Simulation summary

Formula  Case  Theory  Remark  r(B_attacked–N_leaving) [Å]  Distance from the molecule-derived Cl to the attacked B site [Å]  r(Cl_mol···H_transferred) [Å]  Internuclear distance r from the migrating H to the leaving-group N [Å]
amorphous BN with sp² bonding  reaction B-N + HCl → B-Cl + H-N of one molecule with one B-N bond, in the product formed at one 1.45 Å bond chosen for its low-lying saddle point, between the attacked B (bonded to 3 N) and the leaving N (bonded to 3 B, at 112° and 115° to the bond)  r2SCAN+rVV10  the glass is a bond-switching model; the molecule falls apart with next to no barrier; the attacked bond doesn't fully break  1.71  1.92  2.31  1.02